Calculated properties

crystal & symmetry & theory & result \\
\hline
Ca3AuZn2 & P4/mmm & DFT-r2SCAN & average atomic basin volume of calcium from Bader analysis 14.8 Å³; average atomic basin volume of gold from Bader analysis 34.8 Å³; average atomic basin volume of zinc from Bader analysis 32.4 Å³ \\
monoclinic Cl$_4$HV & C2/c, #15 & r2SCAN+U+rVV10 & calculated bandgap energy 1.4 eV \\
Bi2In4S9 & P21/m & r2SCAN+rVV10 shifted to the HSE06 gap & long-wavelength index of refraction 2.85; high-frequency dielectric constant 8.10; optical constant n at 589 nm 3.14; birefringence in the long-wavelength limit 0.091; optical birefringence at 589 nm 0.107; threshold energy for direct absorption of 1 per micrometer 2.69 eV \\
tetragonal Co$_2$FeGa$_2$Ir$_2$Ti & P-4m2, #115 & DFT-r2SCAN & Ti magnetic moment -0.19 μB; Fe magnetic moment 3.17 μB; Co magnetic moment 1.54 μB; Ir magnetic moment 0.22 μB \\
monoclinic AcKO$_3$Pd & C2/m, #12 & DFT-r2SCAN & V/N 17 Å³/atom \\
tetragonal GdP$_2$Ru$_2$ & I4/mmm, #139 & DFT-r2SCAN & max. atomic-sphere spin moment m$_s$ 7.07 μB \\
CuMgRhF6 & P42nm & DFT-r2SCAN & Pugh's ratio B/G 3.80; longitudinal acoustic velocity 5.47 km s⁻¹; transverse sound velocity 2.41 km s⁻¹; Debye sound velocity v$_D$ 2.72 km s⁻¹; Debye characteristic temperature 356 K; κ$_{ph}$,min 1.1 W/mK \\
rhombohedral As$_2$HfSr & R3m, #160 & r2SCAN+rVV10 & DOS at E$_F$ 0.13 per eV per atom \\
monoclinic Ba$_6$Co$_6$FO$_{16}$ & Cm, #8 & r2SCAN+U & m*$_{DOS}$ (electrons) 7.7 m_e; effective density of states in the conduction band at 300 K 5.3e+20 cm⁻³; energy separation to the next conduction band of the same spin 0.03 eV; hole eff. mass 29 m_e; hole DOS mass m$_{dh}$ 12 m_e; effective valence band density of states (300 K) 1e+21 cm⁻³ \\
tetragonal Am$_4$N$_5$Y & I4/m, #87 & DFT-HSE06 & calculated bandgap energy 0.0 eV \\
cubic lanthanum hexaboride & Pm-3m, #221 & DFT-r2SCAN & L* value 54; CIE 1976 a* coordinate -15; b* -8; CIE 1976 a,b chroma 17 \\
orthorhombic Ca$_4$InSi$_3$ & Pmm2, #25 & DFT-r2SCAN & elastic stiffness constant C$_{11}$ 108 GPa; elastic stiffness constant C$_{12}$ 25.9 GPa; elastic stiffness constant C$_{13}$ 26.4 GPa; elastic stiffness constant C$_{22}$ 94.6 GPa; elastic stiffness constant C$_{23}$ 22.4 GPa; elastic stiffness constant C$_{33}$ 100 GPa \\
orthorhombic LaScTe$_3$ & Pnma, #62 & r2SCAN+rVV10 & E_above_hull 2 meV per atom; cohesion energy 4.86 eV per atom; density 5.97 g cm⁻³; energy of formation including the spin-orbit interaction -1.663 eV per atom \\
Hf3ZrS8 & R-3m & r2SCAN+rVV10 & bulk elastic modulus 37 GPa \\
orthorhombic CuLa$_3$O$_6$ & Cmc2$_1$, #36 & DFT-r2SCAN & 5d orbital population per La atom (occupied states) 1.1; band center ε_5d − E$_{VBM}$ of occupied La states -2.40 eV; 4f orbital population per La atom (occupied states) 0.2; band center ε_4f − E$_{VBM}$ of occupied La states -1.49 eV; 3d orbital population per Cu atom (occupied states) 9.0; band center ε_3d − E$_{VBM}$ of occupied Cu states -3.36 eV \\
monoclinic C$_6$H$_{14}$ClNO & P2$_1$, #4 & r2SCAN+rVV10 shifted to the HSE06 gap & long-wavelength index of refraction 1.58; high-frequency dielectric constant 2.50; optical constant n at 589 nm 1.60; birefringence in the long-wavelength limit 0.030; optical birefringence at 589 nm 0.031; Abbe coefficient 65 \\
Ca2NiTiO6 & R-3 & r2SCAN+U & VB1–VB2 splitting 0.07 eV \\
C5H2N4 & Pca21 & r2SCAN+rVV10 & E_above_hull 398 meV per atom; cohesion energy 5.39 eV per atom; density 1.52 g cm⁻³ \\
Ba2Te2Se5 & Imma & r2SCAN+rVV10 & mean net atomic charge of Ba from Bader analysis 1.52 e; mean net atomic charge of Te from Bader analysis 0.55 e; mean net atomic charge of Se from Bader analysis -0.82 e \\
CaCuGeO4·H2O & P2_1/c, #14 & DFT-r2SCAN & elastic stiffness constant C$_{46}$ 2.4 GPa \\
orthorhombic Ni$_4$SnY & Cmmm, #65 & DFT-r2SCAN & elastic stiffness constant C$_{11}$ 220 GPa; elastic stiffness constant C$_{12}$ 98.8 GPa; elastic stiffness constant C$_{13}$ 103 GPa; elastic stiffness constant C$_{22}$ 257 GPa; elastic stiffness constant C$_{23}$ 92.1 GPa; elastic stiffness constant C$_{33}$ 264 GPa \\
La6RhSe3S2 & C2/m & r2SCAN+rVV10 & bare intraband plasma frequency ħω_p 2.36 eV; minimum Drude plasma frequency over polarization directions 1.97 eV; energy of the lowest plasmon mode 11.60 eV; absorptance averaged over the solar spectrum in the opaque limit 55 %; daylight transmission at 10 nm thickness 64 %; width of the hyperbolic region 0.00 eV \\
orthorhombic Ce$_2$LaPb$_3$Pd$_2$Rh & Amm2, #38 & DFT-r2SCAN & net spin moment 0.0 Bohr magnetons per atom \\
triclinic BaCuO$_7$P$_2$ & P-1, #2 & DFT-r2SCAN & 5p orbital population per Ba atom (occupied states) 6.0; band center ε_5p − E$_{VBM}$ of occupied Ba states -10.55 eV; 3d orbital population per Cu atom (occupied states) 9.2; band center ε_3d − E$_{VBM}$ of occupied Cu states -1.68 eV; 3p orbital population per P atom (occupied states) 1.1; band center ε_3p − E$_{VBM}$ of occupied P states -5.69 eV \\
monoclinic AgLa$_2$Sn & P2$_1$/m, #11 & DFT-r2SCAN & Ag–Sn nearest-neighbor distance 2.97 Å; La–Ag nearest-neighbor distance 3.24 Å \\
trigonal GaO$_3$Si & P-31m, #162 & DFT-HSE06 & calculated minimum vertical gap between the valence and conduction bands 5.44 eV; calculated band gap with SOC 5.44 eV \\
rhombohedral Ac$_2$Ni$_2$Se & R-3m, #166 & r2SCAN+rVV10 & ω$_p$ 2.89 eV; RMS Fermi velocity 3.00 ×10⁵ m/s; ρ$_0$ × λ 21.2 ×10⁻¹⁶ Ω m²; minimum plasma frequency 2.79 eV; largest principal value of ω$_p$ 2.93 eV; product of bulk resistivity and mean free path (ρ$_{0λ}$) along the optimal axis 19.8 ×10⁻¹⁶ Ω m² \\
tetragonal Ca$_2$In$_9$La & P4/mmm, #123 & DFT-r2SCAN & 5d orbital population per La atom (occupied states) 2.5; DOS-weighted average of E − E$_F$ over occupied La 5d states -2.15 eV; 4f orbital population per La atom (occupied states) 0.1; DOS-weighted average of E − E$_F$ over occupied La 4f states -1.22 eV; 5s orbital population per In atom (occupied states) 1.2; DOS-weighted average of E − E$_F$ over occupied In 5s states -5.13 eV \\
monoclinic C$_{12}$H$_{10}$Br$_2$ & C2/c, #15 & r2SCAN+rVV10 & electron effective mass m* 5.30 m_e \\
cubic CsF$_3$Pd & Pm-3m, #221 & DFT-r2SCAN & calculated minimum vertical gap between the valence and conduction bands 2.11 eV \\
triclinic Ga$_2$MgSeTe$_3$ & P1, #1 & r2SCAN+rVV10 & average atomic basin volume of magnesium from Bader analysis 7.5 Å³; average atomic basin volume of gallium from Bader analysis 17.2 Å³; average atomic basin volume of tellurium from Bader analysis 44.1 Å³; average atomic basin volume of selenium from Bader analysis 37.1 Å³ \\
orthorhombic InLa$_2$Pt$_9$ & Cmmm, #65 & DFT-r2SCAN & L* value 83; CIE 1976 a* coordinate -2; b* 5; CIE 1976 a,b chroma 6 \\